Calculations on a 2-atom Ir cluster on the β-Si3N4(10-10) surface terminated by 4.5 NH2 and 4.5 NH per nm² (putative global minimum, unreacted with the surface) with r²SCAN+rVV10 (remark: this method missed its lab check; an atom lies within the surface; a lower flat form between the capping groups may have been missed; rests on an intact structure that is metastable against reacting with the surface) yield a binding energy per atom against isolated adatoms (positive if bound) of 0.97 eV and an energy to detach one atom as an isolated adatom of 1.95 eV.
Calculations on gaseous RhCp(CNMe)⁻ (doublet, anion of: (cyclopentadienyl)(methyl isocyanide)rhodium) with ωB97X-D3(BJ) yield a Hirshfeld charge on the Rh atom of 0.04 e, a Hirshfeld charge on the cyclopentadienyl ligand of -0.60 e, a Hirshfeld charge on the methyl isocyanide ligand of -0.44 e, a Hirshfeld spin population on the Rh atom of 0.80, a Hirshfeld spin population on the cyclopentadienyl ligand of 0.14 and a Hirshfeld spin population on the methyl isocyanide ligand of 0.06.
With r²SCAN+rVV10, we obtain for vacancy-compensated 12.5 cation% La-doped ZrO2 in the polar Pca21 structure (3.12% of O sites vacant, layer-by-layer dopant filling of adjoining cation planes stacked along a) (zero external stress, Zr28La4O62 periodic cell, one domain, index 1 for the long axis and 3 for the polar axis, pointing along P relative to fluorite) (remark: not checked against measurements; a more distorted form of the stress-free polar phase is lower) a piezoelectric constant e33 of -0.86 C/m², a piezoelectric constant e31 of -0.28 C/m², a piezoelectric constant e32 of -2.05 C/m², a piezoelectric constant e15 of -0.03 C/m² and a piezoelectric constant e24 of 0.45 C/m².
With transition-state theory on HSE06-D3(BJ)//r²SCAN+rVV10, we obtain for the reaction SiH2Cl2(g) → SiHCl2* + H* (dissociative adsorption) at the two atoms of one dimer (bare Si and bare Si) on clean Si(001)-2×1 (4-dimer supercell) (surface cell area 1.18 nm²) (remark: r2SCAN+rVV10 missed its lab check on barriers; a barrierless path may exist) a log10 of the rate of crossing the barrier in s⁻¹ (from the gas at 1 Torr, per free site, 400 °C) of 2.9, a log10 of the rate of crossing the barrier in s⁻¹ (from the gas at 1 Torr, per free site, 600 °C) of 2.7, a log10 of the rate of crossing the barrier in s⁻¹ (from the gas at 1 Torr, per free site, 800 °C) of 2.6, a log10 of the rate of crossing the barrier in s⁻¹ (from the gas at 1 Torr, per free site, 1000 °C) of 2.5, a log10 of the rate constant of crossing the barrier in s⁻¹ (from the adsorbed state, 400 °C) of 10.1 and a log10 of the rate constant of crossing the barrier in s⁻¹ (from the adsorbed state, 600 °C) of 10.6.
Calculations on the aqueous equilibrium [TiF(H2O)5]²⁺ + F⁻ ⇌ [TiF2(H2O)4]⁺ + H2O with LC-ωPBE-D3(BJ)/SMD//B3LYP-D4 with no outer waters (remark: the same calculation in ωB97M-V/SMD missed its lab check; the method's mean absolute error on like measurements is 8.8 log units) yield a log10 of the binding constant at 25 °C of 21.4.
Calculations on Mn at the Mo Σ3 (112) symmetric tilt GB with [1-10] tilt axis (bcc) (one solute per 0.73 nm² of boundary area) with RPBE (remark: the same calculation in r2SCAN missed its lab check) yield a segregation energy from a substitutional site in bulk Mo (negative if bound) (most stable site) of -0.11 eV.
Calculations on the gas-phase dissociative ionization e⁻ + PH2(OMe) → PH(OMe) + H⁺ + 2 e⁻ with r²SCAN-D4//ωB97X-D3(BJ) (remark: not checked against measurements) yield a thermochemical threshold energy at 0 K of 16.75 eV.
Calculations on AlRu in Pm-3m (shear plane (110), shear direction [001], remaining stresses zero) with r²SCAN (remark: not checked against measurements; run without spin, though a magnetic state lies lower at the highest stress; in r2SCAN an instability sets in before the peak) yield an engineering shear strain at the peak stress of 24.5 %.
Calculations on a parallel bilayer of H-MoTe2 midway between AbA BcB and AbA CaC stacking (under -4% biaxial strain, stacking listed bottom to top, anions in uppercase) with HSE06-D3(BJ) on r²SCAN+rVV10 geometries (remark: not checked against measurements; sensitive to the layer spacing, which this method didn't relax) yield an energy relative to AbA BcB stacking of 35.32 meV per unit cell.
Calculations on isopropanol adsorbed on bare Cu(111) (0.88 nm² cell, gas at 10 Pa) with transition-state theory on r²SCAN+rVV10 yield a log10 of the equilibrium fractional coverage by the intact molecule, ignoring reactions (250 °C) of -5.8.
Calculations on the gas-phase dissociation GeHMe3 → GeMe3 + H with CCSD(T)//ωB97X-D3(BJ) (remark: not checked against measurements) yield a bond dissociation energy at 0 K of 3.67 eV.
Calculations on NbCl5(g) + 13/8 Si2H6(g) → NbSi2(s) + 5/4 SiCl4(g) + 39/8 H2(g) with RPBE//rev-vdW-DF2 (remark: this method missed its lab check, putting depositions too far uphill) yield an electronic reaction energy of -1.94 eV, a reaction free energy with each gas at 1 bar (200 °C) of -3.59 eV, a reaction free energy with each gas at 1 bar (300 °C) of -3.90 eV and a reaction free energy with each gas at 1 bar (400 °C) of -4.21 eV.
Calculations on the gas-phase EI fragmentation pathway SnF(OH)2 + e⁻ → [SnF(OH)]⁺ + OH + 2e⁻ with PBE0-D3(BJ)//ωB97X-D3(BJ) (remark: not checked against measurements) yield a thermochemical threshold energy at 0 K of 11.76 eV.
With r²SCAN, we obtain for Ir in Fm-3m (shear plane (001), shear direction [100], remaining stresses zero) a volume change (at 1.4% shear strain) of 0.0 %, a volume change (at 3.5% shear strain) of 0.1 %, a volume change (at 7% shear strain) of 0.5 % and a volume change (at 10.5% shear strain) of 1.1 %.
Calculations on the gas-phase DI channel e⁻ + BrF3 → 2e⁻ + BrF2⁺ + F with B2GP-PLYP-D3(BJ)//ωB97X-D3(BJ) (remark: not checked against measurements) yield a thermochemical threshold energy at 0 K of 12.83 eV.
With r²SCAN on r²SCAN+rVV10 geometries, we obtain for a surface Hf atom (bonded to 6 O, and to I of the adsorbate; 1.8 Å below the adsorbate-free surface's top heavy atom) beside the adsorbed product of the step O-H* + O-HfI3* → (O)2HfI2* + HI (earlier: HfI4 binds at O-H and loses I as HI) on hydroxylated (-111) surface of monoclinic HfO2 with 2.3 terminal and 2.3 bridging OH groups per nm² (θ = 0.76 nm⁻²) (remark: the product may have lower forms) a Bader charge of Hf (ground state) of 2.61 e and a Bader charge of Hf (with the core hole, counting its charge) of 2.71 e.
Calculations on an In atom (bonded to 6 O at 2.11 to 2.27 Å) in amorphous-phase In2O3 (sample 1, generated by quenching, no defect introduced) with r²SCAN with semicore states (remark: such values missed their lab check, which had only other elements; a learned potential made the glass) yield a quadrupole coupling C_Q of ¹¹⁵In of -76 MHz.
With ωB97M-V/SMD//B3LYP-D4, we obtain for the second transition state in the aqueous cleavage of the Si-Si bond of SiH2F-SiH3 (a cluster model of silicon) by water (3 further explicit waters, in pure water, associative path; at this point: Si-Si breaks) (remark: the vibrations don't confirm a saddle) a Si-Si Wiberg bond order (bond to the leaving group) of 0.14, an intrinsic atomic orbital charge on the central Si of 1.42 e and an intrinsic atomic orbital charge on the leaving Si of -0.27 e.
Calculations on Si–O bond cleavage in Si(CH3)3-OSi(OH)3 (silylated oxide or low-k film cluster model) by NH2O⁻ in aqueous solution (with 3 extra explicit water molecules and 1 M etchant, via an associative route) with r²SCAN-D4/SMD//B3LYP-D4 (remark: this method missed its lab check; the change with temperature is unreliable) yield a log10 of the Eyring rate per bond in s⁻¹ (80 °C, 1 mol/L of etchant) of -1.4.
Calculations on the F_O defect in a-In-Ga-Zn-O with a cation ratio of In:Ga:Zn = 3:1:1 (O site with Ga–O = 1.87 Å and In–O = 2.18, 2.25, 2.30 Å before defect formation, E_F = E_CBM, chemical potentials from ½F2 and ½O2) with HSE06 (relaxed in HSE06) (remark: a learned potential made the glass; not checked against measurements; one site in one model) yield a formation energy (charge +1) of -0.66 eV.
Calculations on HMe-amd adsorbed on Rh(111) (HMe-amd: N,N'-dimethylacetamidine) with detailed balance with unit sticking on rev-vdW-DF2 (remark: this method missed its lab check on binding energies) yield a log10 of the desorption rate constant in s⁻¹ (200 °C) of -1.2, a log10 of the desorption rate constant in s⁻¹ (300 °C) of 2.5 and a log10 of the desorption rate constant in s⁻¹ (400 °C) of 5.1.
Calculations on ZrSi in Cmcm (no deviation from stoichiometry) with r²SCAN + transition-state theory with r²SCAN vibrations (remark: this method missed its lab check on diffusion in compounds; a lower path may exist) yield a Arrhenius activation energy at 300 °C of the net-transport (not tracer) diffusivity of whole formula units (along b) of 6.78 eV, a log10 of the net-transport (not tracer) diffusivity of whole formula units in cm²/s at 100 °C (along b) of -90.1, a log10 of the net-transport (not tracer) diffusivity of whole formula units in cm²/s at 300 °C (along b) of -58.2, a log10 of the net-transport (not tracer) diffusivity of whole formula units in cm²/s at 400 °C (along b) of -49.4, a prefactor of the net-transport (not tracer) diffusivity of whole formula units (along b) of 20 cm²/s and an activation volume of the net-transport (not tracer) diffusivity of whole formula units (along b) of 2.05 atomic volumes.
With r²SCAN + a Boltzmann size-effect model, we obtain for Ti3B4 in Immm ((001) surface orientation, in-plane transport direction orthogonal to [100], no grain boundaries, purely diffuse surface scattering) (remark: not checked against measurements; its bulk resistivity comes from a calculation that missed its lab check) a thin-film resistivity at 295 K (5 nm thick) of 33.2 μΩ cm, a thin-film resistivity at 295 K (10 nm thick) of 25.3 μΩ cm and a thin-film resistivity at 295 K (20 nm thick) of 20.9 μΩ cm.
With LAK on r²SCAN geometries, we obtain for an In atom (bonded to 5 O at 2.05 to 2.19 Å) in a-InZnO (In:Zn = 1:2) (sample 2, generated by quenching, no defect introduced) (remark: such values missed their lab check, which had only other elements; a learned potential made the glass) a quadrupole coupling C_Q of ¹¹⁵In of -69 MHz.
Calculations on a substitutional nitrogen impurity (N_O) in amorphous InGaZnO4 (at an O site with original bond lengths of 1.83 and 1.85 Å (Ga–O) and 1.96 Å (Zn–O), E_F at the CBM, relative to ½N2 and ½O2) with DD-PBE0 (remark: a learned potential made the glass; not checked against measurements, and a related check on crystals missed; a single hole may be bound too weakly; one site in one model) yield a formation energy (charge 0) of 4.57 eV.
Calculations on a 3-layer stack of GaSe in AbbA BccB CbbC stacking (registry given bottom first, anions in caps) with LDA (remark: not checked against measurements) yield a lattice constant (fixed at the lone layer's) of 3.706 Å, an electrostatic potential step (vacuum above minus below) of -31.1 mV and an out-of-plane 2D polarization (positive upward) of -0.275 pC/m.
With r²SCAN, we obtain for interstitial H near the a-Al2O3/a-InGa3Zn2O8 interface (5.7 Å from interface 2 in a-Al2O3, bonded to 1 O for q = +1 and to 2 Al for q = -1, E_F at the VBM of a-InGa3Zn2O8, relative to H2 molecules) (remark: one site in one model; not checked against measurements) a formation energy (charge +1) of -2.16 eV and a formation energy (charge 0) of 2.38 eV.
Calculations on a surface Al atom (bonded to 3 N, and to N of the adsorbate; level with the adsorbate-free surface's top heavy atom; one of 2 alike) beside intact adsorbed SiH(NMe2)3 on bare AlN(10-10) (coverage 1.08 per nm²) with HSE06 ΔSCF on r²SCAN+rVV10 geometries (remark: its lab check passed, but had no case like this; at best metastable, as a reacted form is lower) yield a core-level Al 2p3/2 binding-energy shift (relative to the substrate's own line) of 0.48 eV.
With PBE0-D3(BJ)//ωB97X-D3(BJ), we obtain for the gas-phase ion-pair formation e⁻ + InH2(iPr) → InH(iPr)⁺ + H⁻ + e⁻ (remark: not checked against measurements) a thermochemical threshold energy at 0 K of 8.29 eV.
With ωB97M-V/C-PCM//B3LYP-D4, we obtain for the aqueous cleavage of the Si-O bond of Si(OH)2F-OH by HF with H3O⁺ (3 further explicit waters, etchant at 1 mol/L, its parts already together, associative path) (remark: this method missed its lab check; in ωB97M-V/SMD it lies below a neighboring minimum, so is no barrier from that side) a Gibbs energy of the second transition state relative to the separated reactants (H transfer, 25 °C) of 31.2 kJ/mol.
With HSE06 on r²SCAN geometries, we obtain for an O atom (bonded to 3 Ga; 2.87 Å from the defect) (the lower in coupling of 2 such) at an O vacancy (charge 0; the missing O was bonded to 2 In and 1 Ga; nearest metals Ga at 1.6 Å, In at 1.9 Å, In at 2.4 Å, Ga at 3.0 Å and Ga at 3.4 Å) in a-InGaO (In:Ga = 1:2) (remark: such values missed their lab check; a learned potential made the glass) a quadrupole coupling C_Q of ¹⁷O of 6.44 MHz.
With HSE06 + Boltzmann transport with a constant relaxation time, we obtain for Ba in Fm-3m (r2SCAN structure) (remark: the same calculation in r2SCAN missed its lab check on Hall coefficients for a constant mean free path; this method found a gap on its coarse mesh, which may be false; the lattice has imaginary phonons at 295 K in one or more functionals) an ordinary weak-field Hall coefficient at 295 K (negative if electron-like) of 73.1 ×10⁻¹⁰ m³/C.